Simulation summary

| Formula | Symmetry | System | Functional | Remark | net magnetic moment μ [Bohr magnetons per atom] |
|---|---|---|---|---|---|
| K2NaCrH6 | Fm-3m | (110) surface, 11.4 Å film | DFT-HSE06 | - | 0.30 |
| UV2O6 | P-31m | (11-20) surface, 9.9 Å film | DFT-PBEsol | - | 0.44 |
| rutile vanadium dioxide | - | (110) surface plane, d_slab = 12.8 Å | HSE12s | - | 0.33 |
| Fe2Co | - | (001) film, about 12 Å thick ({110} on the underlying cubic axes), with Mn for the outermost Fe | vdW-DF-C09 | - | 2.08 |
| CoCu | R-3m | (11-20) surface, 5.0 Å film | DFT-HSE06 | - | 1.01 |
| intermetallic MnFeCoNi | I4̄m2, #119 | (100) surface plane, d_slab = 3.5 Å | DFT-PBEsol | - | 2.30 |
| SmH2 | Fm-3m | (110) surface, 9.6 Å film | DFT-PBEsol | - | 1.97 |
| V3S4 | C2/m | (110) surface, 12.2 Å film | DFT (LDA) | not the ground state | 0.30 |
| intermetallic Fe₇Pt₆ | R3̄m, #166 | - | DFT-r2SCAN | - | 1.68 |
| strontium manganese rhodium germanide (SrMnRhGe₂) | - | film with its surfaces parallel to the (100) planes, ~8 Å thick, outermost Mn replaced by Fe | DFT-HSE06 | - | 0.58 |
| intermetallic NiAu | P4/nmm, #129 | (101) surface plane, d_slab = 10.4 Å | DFT-PBEsol | - | 0.28 |
| Ba₂CuP₂O₈ | - | film with its surfaces parallel to the (001) planes, ~13 Å thick, outermost O replaced by S | DFT-PBEsol | - | 0.08 |
| Cu2MnGeTe4 | Fmm2 | - | DFT-r2SCAN | - | 0.62 |
| intermetallic Hf₅Mn₄Ru | P4/mmm, #123 | (110) surface plane, d_slab = 4.4 Å | DFT-HSE06 | - | 1.07 |
| Sn2NiF6 | P-3 | (10-10) surface, 15.2 Å film | HSE03 | - | 0.22 |
| MgMnBi₂S₄Br₂ | C2/m, #12 | - | DFT-PBEsol | not the ground state | 0.50 |
| praseodymium oxytelluride | I4/mmm, #139 | (100) surface plane, d_slab = 5.9 Å | PBEsol+SOC | - | 0.79 |
| U₄N₄I₃Cl | I4mm, #107 | - | DFT-PBEsol | - | 0.67 |
| CoPt2Ni4 | - | (100) film, about 8 Å thick (on the ordered crystal's own axes) | DFT-r2SCAN | - | 0.88 |
| intermetallic Mg₂TiAu₃ | P4/mmm, #123 | - | DFT-r2SCAN | - | 0.19 |
| strontium ruthenium copper oxide (Sr₂RuCuO₆) | I4/m, #87 | (100) surface plane, d_slab = 7.9 Å | DFT-HSE06 | - | 0.17 |
| Nb4CrN5 | I4/m | (100) surface, 13.7 Å film | DFT-PBEsol | - | 0.14 |
| strontium palladium manganese germanide (SrPdMnGe₂) | I4̄m2, #119 | - | LDA+SOC | - | 0.57 |
| vanadium iridium telluride (VIr₂Te₆) | C2/m, #12 | - | DFT-r2SCAN | - | 0.23 |
| Sr₃Co₂O₄Cl₂ | - | film with its surfaces parallel to the (101) planes, ~8 Å thick, outermost Co replaced by Ni | DFT-PBEsol | - | 0.33 |
| copper cobalt tin sulfide (Cu₄CoSn₂S₇) | C2, #5 | - | r2SCAN+rVV10 | not the ground state | 0.21 |
| AgMnO2 | C2/m | (010) surface, 8.6 Å film | vdW-DF-C09 | not the ground state | 1.00 |
| KRbReBr6 | F-43m | - | DFT (LDA) | not the ground state | 0.33 |
| intermetallic VMoCu₁₀ | C2/m, #12 | - | optPBE-vdW | doubtful | 0.14 |
| gamma-lithium iron(III) oxide | - | - | DFT-r2SCAN | - | 1.24 |
| intermetallic Ni₆Co₂CuIn₆ | R3̄, #148 | - | DFT-r2SCAN | - | 0.35 |
| intermetallic Fe₂Pd₈Al | C2/m, #12 | (100) surface plane, d_slab = 6.6 Å | DFT-r2SCAN | - | 0.79 |